Simulation summary

Pd₅Pt₆Ga [Immm, #71] was studied in DFT (r2SCAN), where its formation energy equals -0.18 eV per atom.

HfRh4 [I4/m] was studied in hybrid DFT (HSE06), where its calculated band gap equals 0.00 eV.